DFT results

C, ultrathin sheet, parallel-stacked bilayer, C on top of C; LDA; binding energy of the two layers 0.087 J/m²
rhombohedral LaAlO3 in R-3c, no. 167; GGA-PBEsol; mean electron mass 0.79 electron masses
rock-salt CsCl in Fm-3m; LDA+SOC; mean electron mass 0.39 electron masses
α-Co in P63/mmc, no. 194; GGA-PBEsol; lattice constant a 2.454 Å; lattice constant c 3.961 Å; density 9.471 g/cm³; mean distance to the nearest neighbour 2.435 Å; mean distance from Co to its 12 nearest neighbours 2.445 Å [observed: a = 2.507, c = 4.072 Å (hcp, 298 K), density 8800 kg/m³ (ε, hexagonal)]
Mg3Sb2As2P2 in P-42m, no. 111, 2/2 superlattice; vdW-DF-cx; volume 27.4 Å³ per atom
HfSnGeSiO8 in Cmm2, no. 35, 1/1 superlattice; GW (G0W0 from PBE); calculated band gap 4.06 eV
ZrS2, ultrathin sheet, bilayer, 180° twist, S on top of S; r²SCAN; calculated smallest direct gap 1.961 eV
PdPtAs4 in C2, no. 5, 2/2 superlattice; GGA-PBEsol (remark: doubtful); static permittivity 30.0